Computed values

Task: estimate the r2SCAN+rVV10 result for the reaction C-C + HBr → C-Br + H-C of one molecule with one C-C bond in C96H54 model of a-C:H at 36 at% H (at one 1.57 Å bond picked as typical, with the attacked C bonded to 1 H and 3 C, and the leaving C to 4 C at angles of 98°, 104° and 121° to the bond, with the molecule beside it, before it reacts) (remark: the glass is a bond-switching model).
Answer: C···C separation between the attacked centre and the departing atom 1.56 angstrom, C(attacked)–Br(molecule) distance 3.14 angstrom, Br(molecule)–H(transferred) distance 1.49 angstrom and interatomic distance between the departing C and the migrating H 5.03 angstrom